First-principles data

compound; symmetry; functional; result
HfTa2Nb3N6; P-6m2; r²SCAN; "lattice constant a 2.986 Å; lattice constant c 16.74 Å; density 11.60 g/cm³; mean distance to the nearest neighbour 2.206 Å"
GaGeZn₂Zr₂; P6̄m2; optPBE-vdW; energy of formation -0.4 eV per atom